First-principles data

We ran DFT-PBEsol on cubic perovskite BaTiO3 (remark: doubtful) and found that its directional harmonic mean hole mass ⟨1/m_h*⟩⁻¹ is 1.097 m₀.
We ran mBJ on 8H-SiC in No. 186 (-0.8% biaxial strain in the (11-20) plane) and found that its directional harmonic mean hole mass ⟨1/m_h*⟩⁻¹ is 0.609 m₀. Experiment gives unstrained SiC (phase not stated) a hole mass of 1 m_e (mean value).
We ran GLLB-SC on beta-tridymite SiO2 in P63/mmc (+3.6% shear strain between [1-100] and [0001]) (remark: doubtful) and found that its directional harmonic mean hole mass ⟨1/m_h*⟩⁻¹ is 1.784 m₀.
When LaAlSiO5 in No. 15 is calculated with TASK (remark: doubtful), the directional harmonic mean hole mass ⟨1/m_h*⟩⁻¹ is 3.272 m₀.
When C6H3F3 in No. 15 is calculated with DFT (LDA) (remark: doubtful), the directional harmonic mean hole mass ⟨1/m_h*⟩⁻¹ is 6.239 m₀.
We ran DFT-PBEsol on Cs2Sb2TeSe3 in No. 1 (remark: doubtful) and found that its directional harmonic mean hole mass ⟨1/m_h*⟩⁻¹ is 1.985 m₀.
We ran DFT (r2SCAN) on the francium potassium indium chloride Fr2KInCl6 in No. 225 (remark: doubtful) and found that its directional harmonic mean hole mass ⟨1/m_h*⟩⁻¹ is 2.371 m₀.
When CsKTeSe in P3m1 (-1.2% uniaxial strain along [11-20]) is calculated with DFT (LDA) (remark: doubtful), the directional harmonic mean hole mass ⟨1/m_h*⟩⁻¹ is 1.287 m₀.
We ran DFT (LDA) on the titanium chloride TiCl2 in No. 42 (remark: doubtful) and found that its directional harmonic mean hole mass ⟨1/m_h*⟩⁻¹ is 0.859 m₀.
We ran DFT (r2SCAN) on Ba2GeTe3 in No. 164 (remark: doubtful) and found that its directional harmonic mean hole mass ⟨1/m_h*⟩⁻¹ is 1.776 m₀.
We ran DFT (r2SCAN) on Ba3SrGe2O6 in No. 164 (+2% biaxial strain in the (10-10) plane, other dimensions held) and found that its directional harmonic mean hole mass ⟨1/m_h*⟩⁻¹ is 1.027 m₀, its energy difference ΔE with respect to the unstrained lattice is 6.820 meV per atom and its mean biaxial stress (tension positive) is 2.763 GPa.
We ran DFT (r2SCAN) on the barium strontium lutetium oxide BaSr2Lu2O6 in No. 139 (on the lattice of BaSr2Sc2O6) and found that its directional harmonic mean hole mass ⟨1/m_h*⟩⁻¹ is 2.167 m₀.